Computed values

compound  symmetry  theory  result
TiNi₂Zn₃  Fd3̄m  r²SCAN  Ti–Ni nearest-neighbor distance 2.39 Å; Ni–Zn nearest-neighbor distance 2.51 Å
K₄MnU₃S₁₂  Im3̄m  r2SCAN+rVV10  calculated Eg 0.5 eV
Ag₂CoCr₂S₆  C2/m  r²SCAN  g(EF) 0.067 per eV per atom
PbInCrCl6  P312  r2SCAN+U+rVV10  main component Vzz of the EFG tensor at Cr 0.03 ×10²¹ V/m²; ηQ(Cr) 0.29; magnitude of CQ(Cr) 0.111 MHz; highest zero-field quadrupole resonance frequency of the Cr nuclei 0.056 MHz; main component Vzz of the EFG tensor at Cl 10.4 ×10²¹ V/m²; ηQ(Cl) 0.87
Na₂BaNb₂O₇  Imm2  r²SCAN  formation energy relative to the convex hull 30 meV atom⁻¹; cohesive energy 5.90 eV atom⁻¹; crystallographic density Dx 4.89 g/cm3
CrCoGaC  P3̄m1  r²SCAN  Co–C nearest-neighbor distance 1.91 Å; Cr–C nearest-neighbor distance 1.98 Å; Co–Ga nearest-neighbor distance 2.57 Å
La₃Au₄Zn₄  Immm  r²SCAN  Au–Zn nearest-neighbor distance 2.66 Å; La–Au nearest-neighbor distance 3.13 Å
Na2Pr4O2Cl9  P21/m  r²SCAN  Pr–O nearest-neighbor distance 2.33 Å; Na–Cl nearest-neighbor distance 2.80 Å; Pr–Cl nearest-neighbor distance 2.89 Å